Simulation summary

| Crystal | Space group | System | Method | Remark | Result |
|---|---|---|---|---|---|
| RuF5* + H* → RuF4* + HF* step on the (0001) surface of Ru | - | - | harmonic transition-state theory on rev-vdW-DF2 | this method missed its lab check on barriers; probably too high; only an estimate, as no saddle converged | 200 °C forward rate constant per site at unit coverages, log10(k/s⁻¹) -1.4; 300 °C forward rate constant per site at unit coverages, log10(k/s⁻¹) 1.3; 400 °C forward rate constant per site at unit coverages, log10(k/s⁻¹) 3.1; log10 of the reverse rate constant in s⁻¹ at 300 °C, per site at unit coverages 3.4 |
| OH-terminated amorphous HfO2 (6.7 OH nm⁻²) | - | reaction O-[C4H12NSi]* + HfCp(NMe2)3 → O-Hf(C5H5)(NMe2)2* + [C4H12NSi]NMe2 (HfCp(NMe2)3 = (cyclopentadienyl)tris(dimethylamido)hafnium) at a full inhibitor layer of bis(dimethylamino)dimethylsilane (bound by SiMe2(NMe2)2 + H* → SiC4H12N* + C2H7N; 1.7 per nm²), surface cell area 1.19 nm², p = 10 Pa | transition-state theory on optB88-vdW//r2SCAN+rVV10 | not checked against measurements; a higher saddle may lie on the way; an unconfirmed saddle; one patch of a glass that a learned potential made; other bonds change too; with estimated vibrations | log10 of the first-order rate constant for reaction of the adsorbed species, in s⁻¹, at 250 °C -11.5 |
| ZrO2:Ge (polar orthorhombic, Pca2_1) with Ge on 3.12% of cation sites and 3.12% of O sites vacant, the vacancies uncompensated | - | σ = 0, Zr31GeO62 SQS (one configuration), homogeneous P reversal through Pbcm, O anions traversing the metal planes | r2SCAN meta-GGA | not checked against measurements | ΔE_sw (switching barrier) 134.4 meV per formula unit; E_reversed − E_initial (dopants fixed in place) 24.9 meV per formula unit; P_s = ΔP/2 along the c axis 70.1 μC cm⁻² |
| reaction RuCp2* → Ru(cyclo[CCHCHCHCH])(Cp)* + H* on Al-terminated RuAl(100) | - | - | harmonic transition-state theory on RPBE//rev-vdW-DF2 | the barrier may be too low, as DFT didn't follow the whole path; the reactant is unbound in this method, so this means little | log10(k_1/s⁻¹), forward step, T = 200 °C -0.1; log10(k_1/s⁻¹), forward step, T = 300 °C 2.0; log10(k_1/s⁻¹), forward step, T = 400 °C 3.6 |
| isolated slab with 5 metal-atom layers built from bulk P42/nmc ZrO2 in the (101) orientation | - | indices w.r.t. 3.6×3.6×5.2 Å cell, O swapped for 2 F on both sides, 2× per side per 45 Å² | r2SCAN+rVV10 | not checked against measurements | interlayer relaxation between cation layers 1 and 2 relative to the bulk (numbered from the surface, averaged over both faces) 2.4 %; interlayer relaxation between cation layers 2 and 3 relative to the bulk (numbered from the surface, averaged over both faces) 1.0 % |
| the reaction Ti(NH3)F4* → Ti(NH3)F3* + F* on N/Ti-terminated TiN(100) | - | - | rev-vdW-DF2 | this method puts whole depositions too far uphill | Δ_rE for separately adsorbed species 1.08 eV |
| O-vacancy defect in an a-In-Zn-O film composition of In:Zn = 1:3 (atomic) | - | number of atoms: 153, sample index: 7 | HSE06 (relaxed in HSE06) | a learned potential made the glass; not checked against measurements; corrected for the glass's own relaxation | E_m (long-range, from the deepest site), q = +2 1.27 eV |
| a-InGaZnO4 (cooling rate 270 K/ps) | - | Ga atom (bonded to 4 O; to 5 O without the defect; 2.21 Å from the defect) at an O vacancy (charge +2; the missing O was bonded to 1 In, 1 Ga and 2 Zn; nearest metals Ga at 2.2 Å, In at 2.4 Å, Zn at 2.7 Å, Zn at 2.9 Å and Ga at 3.3 Å) | r2SCAN meta-GGA | such values missed their lab check; a learned potential made the glass | ⁷¹Ga NMR quadrupolar coupling parameter C_Q 17.2 MHz; quadrupolar asymmetry parameter η_Q 0.77 |
| trimolybdenum silicide (Mo3Si) | Pm-3n, #223 | Cl interstitial defect (Cl_{i}) | PBEsol + defect scattering theory | not checked against measurements; a host atom left its site as it relaxed | dρ_0/dc (c → 0) 25.1 μΩ cm per at.% |
| O interstitial in amorphous In-Ga-O (In:Ga = 2:1) | - | site forming a peroxide O–O dimer in charge state 0, first O bound to In (2.15 Å) and In (2.15 Å), second to Ga (1.93 Å) and In (2.30 Å) | DD-PBE0 | a learned potential made the glass; not checked against measurements, and a related check on crystals missed; one site in one model | transition level ε(2-/0) measured down from the CBM 0.85 eV; transition level ε(2-/0) measured from the VBM 2.46 eV |
| In-Ga-Zn oxide (amorphous, 2:1:1 metal atomic ratio) | - | O atom (bonded to 2 In and 2 Zn at 2.04 to 2.15 Å), quenched sample no. 4, free of defects | r2SCAN with semicore states | such values missed their lab check; a learned potential made the glass; the sign means little, as η is near 1 | ¹⁷O C_Q -3.68 MHz |
| N on O's site in amorphous In-Ga-Zn oxide (In:Ga:Zn = 1:2:1) | - | at an O site originally bonded to Ga at 1.85 Å, Zn at 1.94 Å, In at 2.27 Å | r2SCAN meta-GGA | a learned potential made the glass; not checked against measurements, and a related check on crystals missed; a single hole may be bound too weakly; one site in one model | transition level ε(0/+) measured down from the CBM 1.42 eV; transition level ε(-/0) measured down from the CBM 0.29 eV; transition level ε(0/+) measured from the VBM 0.21 eV; transition level ε(-/0) measured from the VBM 1.35 eV |
| the aqueous cleavage of the Si-H bond of Si(OSiH3)3-H (a cluster model of silicon's native oxide) by H2F3⁻ | - | 3 further explicit waters, etchant at 1 mol/L, associative path | ωB97M-V/SMD//B3LYP-D4 | this method missed its lab check | relative Gibbs energy of the pre-reactive complex (25 °C, separated reactants as zero) 32.9 kJ mol⁻¹; Gibbs activation energy ΔG‡ of TS1 measured from the separate reactants (2 H transfers with formation of the Si-F bond, 25 °C) 57.1 kJ mol⁻¹; free energy of intermediate 1 (adduct) at 25 °C with respect to the separated reactants 37.9 kJ mol⁻¹; ΔG‡ of TS2 (Si–F bond making with H transfer, 25 °C) measured from the separated reactants 75.3 kJ mol⁻¹; free energy of intermediate 2 (an adduct) with respect to the isolated reactants at 25 °C 48.6 kJ mol⁻¹; Gibbs energy of the third transition state relative to the separated reactants (Si-H breaks and 3 H transfers, 25 °C) 76.6 kJ/mol |
| InAl7N8 | Cm, #8 | Cl interstitial defect (Cl_{i}), ordered phase of the alloy | HSE06 hybrid DFT | a lower state may be missing; not converged with the cell's size; a charge may not be stable; this method missed its lab check on levels | emission FWHM at 300 K for hole capture in charge state -1 0.63 eV |
| single Fe atom on freestanding monolayer 1H-MoS2 with one Mo and three adjacent S atoms removed from the upper face | - | - | HSE06+rVV10 on r2SCAN+rVV10 geometries | the same calculation in r2SCAN+rVV10 missed its lab check | binding energy at the global-minimum site with respect to the free atom, positive if bound 4.55 eV; energy at the most stable site relative to an adatom on the pristine sheet -3.51 eV |
| tellurium-doped HfO2, antipolar orthorhombic phase (Pbca), dopant concentration 12.5% of cation sites | - | stress-free, Hf28Te4O64 SQS supercell, one configuration | DFT (PBEsol) | not checked against measurements | relative energy with respect to the ferroelectric Pca2_1 phase 2.6 meV per formula unit |